Simulation summary

Compound	Space group	Functional	Calculated minimum direct gap minus fundamental gap from G0W0, excluding exciton binding [eV]
Ga₂O₇Si₂	#14	G₀W₀@r²SCAN	0.10
La₂STe₂	#36	G₀W₀@r²SCAN	0.03
double perovskite Ba₂O₆SbY	-	G₀W₀@r²SCAN	0.00
scheelite-type SrMoO4	I41/a	G₀W₀@r²SCAN	0.00